Calculated properties

TiSi2C3(010) surface (Imm2, #44), 9.6 Å thick film
functional: GW (G₀W₀@r²SCAN)
calculated smallest direct gap: 1.257 eV

thortveitite-type In2Ge2O7 (C2/m), Te substituting for Ge, 1 in 6
functional: r²SCAN+rVV10
substitution energy E_sub: 3.41 eV

Ni7Sn8 (P2/m, #10)
functional: r2SCAN
density of electronic states g(E) within roughly 0.4 eV on either side of the Fermi level: 0.390 states/eV per atom

Zr4RuN2 (Cmcm), F substituting for N, 1 in 8
functional: PBEsol
remark: doubtful: it relaxed to a cell whose proportions differ from the given one's by over 8%
substitution energy E_sub: -0.11 eV

PdPtNiTe6 (P312, #149)
functional: HSE06
remark: doubtful: it includes the strain energy of another functional's geometry
formation energy referenced to the P-31m phases of Pd2NiTe6 and Pt2NiTe6: 1.943 meV per atom

NiAs-type SnCu
functional: HISS
density of electronic states g(E) within roughly 0.4 eV on either side of the Fermi level: 0.255 states/eV per atom

Ca5MgTe5S (Cm, #8)
functional: SevenNet-l3i5 (machine-learned potential)
arithmetic mean of the Voigt and Reuss shear moduli: 19.48 GPa
modulus of elasticity (Hill average): 49.51 GPa
highest Γ-point phonon frequency of the simulation cell: 219.2 cm-1
formation energy referenced to the C2/m phases of Ca5MgS6 and Ca5MgTe6: 23.56 meV per atom
Poisson's ratio (Voigt–Reuss–Hill average): 0.270
aggregate compressional wave velocity VP: 3.890 km s⁻¹

WMoS3Te (Pm, #6)
functional: r²SCAN+rVV10
electron band mass: 0.63 mₑ

CaZrIr2 (P4/mmm), (110) surface, 6.8 Å film
functional: r2SCAN
average nearest-neighbor distance: 2.796 Å
z_max − z_min of the slab's atomic positions: 5.314 Å
minimum distance between any two atoms: 2.649 Å

HfTi2Ir2PdZnIn2 (Amm2, #38)
functional: r2SCAN
cell volume per atom: 17.0 Å³ per atom

VMoMn4 (F-43m), neutral V-on-Mo antisite, 24-atom cell, from the pure elements
functional: WC
remark: doubtful: it includes the strain energy of another functional's geometry
energy of formation: -0.04 eV

Y3IrAl3SnGe (P3, #143), neutral C interstitial (C_{i}), supercell size: 27 atoms
functional: HSE06
density of electronic states g(E) within roughly 0.4 eV on either side of the Fermi level: 0.259 states/eV per atom